Calculated properties

We ran DFT (PBEsol) on the (100) surface of UHf3C4 in Cmmm and found that its specific surface energy is 1.93 J m⁻².
We ran r²SCAN+U on α-vanadium pentoxide and found that its magnetic moment is 0.00 μB per atom.
We ran DFT (r2SCAN) on Cu3In in P63/mmc and found that its K0 is 124 GPa.
We ran HSEsol on CrVO4-type indium phosphate and found that its calculated VBM–CBM gap is 4.58 eV. Experiment gives InPO4 (Cmcm) a band gap of 4.5 eV (orthorhombic).